Simulation summary

crystal  case  method  remark  result
ML HfOBr2 (structure type: NbOI2)  geometry optimization started from a polar phase  HSE06 on r2SCAN+rVV10 geometries  not checked against measurements; it has no polar well; another form is lower than the polar one  absolute Γ-point VBM position (referenced to the vacuum above) -7.692 eV; E_CBM(Γ) − E_vac (top side) -4.082 eV
ZnCl2 (CdI2 type) on HfS2 as a parallel bilayer in the eclipsed AbC AbC stacking  stacking order: bottom → top, anions: uppercase, in-plane lattices: strained to match  rev-vdW-DF2 with spin-orbit coupling  not checked against measurements  absolute Γ-point VBM position (referenced to the vacuum above) -6.315 eV; layer-projected weight of the valence band maximum (VBM) on layer 1 from the bottom 100 %; layer-projected weight of the valence band maximum (VBM) on layer 2 from the bottom 0.00 %; EC(M) − E_vac,top -5.305 eV; layer 1 contribution to the CBM (layers counted from the bottom) 100 %; layer 2 contribution to the CBM (layers counted from the bottom) 0.00 %
0°-aligned MgCl2-on-PtS2 heterobilayer in the AbC AbC registry  stacking order: bottom → top, anions: uppercase, in-plane lattices: strained to match  DFT (LDA)  not checked against measurements  valence band edge referenced to the upper vacuum level -6.225 eV; conduction band minimum relative to the top vacuum level -4.507 eV
two-layer PtSSe on SnS2 heterostructure in the AbC AcB stacking, with S-Pt-Se sequence from the bottom in the top layer  stacking order: bottom → top, anions: uppercase, in-plane lattices: strained to match  optB86b-vdW  not checked against measurements  valence band edge referenced to the upper vacuum level -5.551 eV; conduction band minimum relative to the top vacuum level -4.647 eV
bilayer of SnSSe (S-Sn-Se from the bottom) in AbC AbC stacking  sites labeled bottom to top, uppercase for anions and lowercase for cations  r2SCAN+rVV10  not checked against measurements  valence band maximum at 0.04 of the way from Γ to M relative to the upper vacuum level -6.158 eV; layer-projected weight of the valence band maximum (VBM) on layer 1 from the bottom 99 %; layer-projected weight of the valence band maximum (VBM) on layer 2 from the bottom 1 %; EC(M) − E_vac,top -5.067 eV; layer 1 contribution to the CBM (layers counted from the bottom) 12 %; layer 2 contribution to the CBM (layers counted from the bottom) 88 %
two-layer ZrSSe on PtSe2 heterostructure in the AbC AcB stacking, with Se-Zr-S sequence from the bottom in the top layer  stacking order: bottom → top, anions: uppercase, in-plane lattices: strained to match  rev-vdW-DF2  not checked against measurements  valence band edge referenced to the upper vacuum level -5.622 eV; conduction band minimum relative to the top vacuum level -5.347 eV
a bilayer of ZrSSe (S-Zr-Se from the bottom) on HfSe2 in AbC AcB stacking  sites lettered from the bottom, anions in capitals, strained to a common lattice  rev-vdW-DF2 with spin-orbit coupling  not checked against measurements; rough, as the gap is nearly or fully closed  absolute Γ-point VBM position (referenced to the vacuum above) -5.462 eV; layer-projected weight of the valence band maximum (VBM) on layer 1 from the bottom 99 %; layer-projected weight of the valence band maximum (VBM) on layer 2 from the bottom 1 %; EC(M) − E_vac,top -5.374 eV; layer 1 contribution to the CBM (layers counted from the bottom) 4 %; layer 2 contribution to the CBM (layers counted from the bottom) 96 %
4-layer stack of WSi2N4 in AbBcBbA CaAbAaC AbBcBbA BcCaCcB stacking  sites labeled bottom to top, uppercase for anions and lowercase for cations  DFT (LDA)  not checked against measurements  valence band edge referenced to the upper vacuum level -5.033 eV; conduction band minimum relative to the top vacuum level -3.278 eV
α-In2Se3-type Ga2SeTe2 QL, atomic order Se-Ga-Te-Ga-Te (bottom first)  reversed state with the fourfold cation uppermost, in-plane lattice held at the polar value, polar state having the fourfold cation beneath  HSE06 on r2SCAN+rVV10 geometries  not checked against measurements; the polar form is unstable  valence band maximum at 0.09 of the way from Γ to M relative to the upper vacuum level -4.514 eV; conduction-band minimum E_CBM at fractional position 0.91 along Γ→M, with the vacuum level above set to zero -3.597 eV
monolayer PtSe2 on a polar monolayer of α-In2Se3-type In2Te3  2×2 on √3×√3 cells, rotated by 30°, the polar layer strained to fit, the polar layer's dipole away from PtSe2, which lies on its sixfold side  rev-vdW-DF2  not checked against measurements  valence band edge referenced to the upper vacuum level -5.676 eV; conduction band minimum relative to the top vacuum level -5.121 eV
bilayer of α-In2Se3-type Al2Te3 (fourfold side down) on α-In2Se3-type Al2Te3 (fourfold side up) in AcBbA BaAcB stacking  sites labeled bottom to top, uppercase for anions and lowercase for cations  rev-vdW-DF2  not checked against measurements  valence band edge referenced to the upper vacuum level -5.703 eV; conduction band minimum relative to the top vacuum level -4.952 eV
a bilayer of GaSe-type In2SeTe (Se-In-In-Te from the bottom) on GaSe-type In2SeTe (Te-In-In-Se from the bottom) in AbbA BaaB stacking  sites lettered from the bottom, anions in capitals  rev-vdW-DF2  not checked against measurements  valence band edge referenced to the upper vacuum level -5.412 eV; conduction band minimum relative to the top vacuum level -4.598 eV
GaSe-supported ZrSSe layer (Se-Zr-S bottom to top) in AbbA CaB registry  stacking order: bottom → top, anions: uppercase, in-plane lattices: strained to match  r2SCAN+rVV10  not checked against measurements  energy of the top of the valence band measured from the vacuum level on the upper side, at 0.18 of the distance from Γ to K -5.877 eV; layer-projected weight of the valence band maximum (VBM) on layer 1 from the bottom 88 %; layer-projected weight of the valence band maximum (VBM) on layer 2 from the bottom 12 %; EC(M) − E_vac,top -5.130 eV; layer 1 contribution to the CBM (layers counted from the bottom) 0.00 %; layer 2 contribution to the CBM (layers counted from the bottom) 100 %
a parallel bilayer of GaSe-type AlS on HfS2 in AbC AbbA stacking  sites lettered from the bottom, anions in capitals, strained to a common lattice  optB86b-vdW  not checked against measurements  valence band edge referenced to the upper vacuum level -6.263 eV; conduction band minimum relative to the top vacuum level -5.271 eV
MgBr2 (top)/SnSe2 (bottom) bilayer with antiparallel alignment and AbC AcB stacking  stacking order: bottom → top, anions: uppercase, in-plane lattices: strained to match  rev-vdW-DF2  not checked against measurements  valence band edge referenced to the upper vacuum level -6.007 eV; conduction band minimum relative to the top vacuum level -5.295 eV
monolayer CdCl2 on monolayer GaSe (parallel, AbbA CaB stacking)  stacking order: bottom → top, anions: uppercase, in-plane lattices: strained to match  DFT (LDA)  not checked against measurements  valence band edge referenced to the upper vacuum level -5.894 eV; conduction band minimum relative to the top vacuum level -4.104 eV